formula & symmetry & system & theory & remark & highest Γ-point phonon frequency [cm-1] \\
\hline
orthorhombic PbAl$_{2}$Co$_{2}$Si & Imma & lattice parameters set to Co$_{2}$Al$_{2}$SiGe values & DFT-r2SCAN & without LO-TO splitting & 480 \\